Task: estimate the mBEEF result for the (100) facet of Gd2S3-type Sc2O3 (11.2 Å film) (remark: doubtful: it includes the strain energy of another functional's geometry).
Answer: surface energy 0.65 J/m2

Q: What does WC give for the (100) facet of ZnCdMg2Se4 in No. 121 (8.9 Å film) (remark: doubtful: it includes the strain energy of another functional's geometry)?
A: The surface energy is 1.14 J/m2.

Q: What does MACE-MPA-0 (machine-learned potential) give for the (110) facet of FeN4 in No. 2 (7.1 Å film)?
A: The surface energy is 1.44 J/m2.

Q: What does optB86b-vdW give for the (11-20) facet of Cu2Ca2PAs in No. 187 (4.1 Å film) (remark: doubtful: it includes the strain energy of another functional's geometry)?
A: The surface energy is 1.17 J/m2.